1. otherwise H-covered Ge(001)-2×1, reaction Si2H6(g) → Si2H5* + H* (dissociative adsorption) at the two atoms of one dimer (bare Ge and bare Ge), 2.56 nm² cell: transition-state theory on HSE06-D3(BJ)//r2SCAN+rVV10 (remark: r2SCAN+rVV10 missed its lab check on barriers) log10 of the reaction rate per free site in s⁻¹ from the gas at 1 Torr and 300 °C 2.2, log10 of the reaction rate per free site in s⁻¹ from the gas at 1 Torr and 400 °C 2.2, log10 of the reaction rate per free site in s⁻¹ from the gas at 1 Torr and 500 °C 2.1, log10 of the rate coefficient in s⁻¹ for crossing the barrier out of the adsorbed state at 300 °C 7.4, log10 of the rate coefficient in s⁻¹ for crossing the barrier out of the adsorbed state at 400 °C 8.1, log10 of the rate coefficient in s⁻¹ for crossing the barrier out of the adsorbed state at 500 °C 8.6
2. otherwise H-passivated Si(110) surface, reaction SiHCl3(g) → SiHCl2* + Cl* (dissociative adsorption; SiHCl2 goes to the Ge atom and Cl to the Si atom) at two bonded surface atoms (bare Si and bare Ge), periodic surface cell, 1.25 nm²: transition-state theory on rev-vdW-DF2//r2SCAN+rVV10 (remark: r2SCAN+rVV10 missed its lab check on barriers) log10 of the reaction rate per free site in s⁻¹ from the gas at 1 Torr and 400 °C 0.5, log10 of the reaction rate per free site in s⁻¹ from the gas at 1 Torr and 600 °C 0.6, log10 of the reaction rate per free site in s⁻¹ from the gas at 1 Torr and 800 °C 0.7, log10 of the reaction rate per free site in s⁻¹ from the gas at 1 Torr and 1000 °C 0.9, log10 of the rate coefficient in s⁻¹ for crossing the barrier out of the adsorbed state at 400 °C 9.2, log10 of the rate coefficient in s⁻¹ for crossing the barrier out of the adsorbed state at 600 °C 9.8
3. hydroxylated α-quartz SiO₂(0001) (9.7 geminal silanols/nm²), etch step (*O)SiF3 + H2S(g) → *OH + SiF3(SH)(g) (H2S breaking the last Si-O back bond; once the site has reacted with 1 HF), supercell cross-section 1.44 nm²: transition-state theory on HSE06-D3(BJ)//r2SCAN+rVV10 with a CCSD(T) cluster correction (remark: r2SCAN+rVV10 missed its lab check on barriers) log10 of the reaction rate per free site in s⁻¹ from the gas phase at 1 Torr and 25 °C -29.7, log10 of the reaction rate per free site in s⁻¹ from the gas phase at 1 Torr and 250 °C -16.6, log10 of the reaction rate per free site in s⁻¹ from the gas phase at 1 Torr and 600 °C -9.4, common logarithm of the rate coefficient in s⁻¹ for crossing the barrier from the adsorbed state at 25 °C -26.0, common logarithm of the rate coefficient in s⁻¹ for crossing the barrier from the adsorbed state at 250 °C -10.3, common logarithm of the rate coefficient in s⁻¹ for crossing the barrier from the adsorbed state at 600 °C -1.9
4. hydrogen-terminated Si(001)-2×1 surface, reaction GeCl2(g) + H* → GeHCl2* (insertion in a surface bond) at a surface Si atom, slab area 2.36 nm² per cell: transition-state theory on r2SCAN+rVV10 (remark: not checked against measurements) log10 of the reaction rate per free site (s⁻¹) from the gas phase at 1 Torr and 400 °C -3.2, log10 of the reaction rate per free site (s⁻¹) from the gas phase at 1 Torr and 600 °C -2.1, log10 of the reaction rate per free site (s⁻¹) from the gas phase at 1 Torr and 800 °C -1.4, log10 of the reaction rate per free site (s⁻¹) from the gas phase at 1 Torr and 1000 °C -0.9, common logarithm of the rate coefficient in s⁻¹ for reaction from the adsorbed state at T = 400 °C 4.1, common logarithm of the rate coefficient in s⁻¹ for reaction from the adsorbed state at T = 600 °C 6.0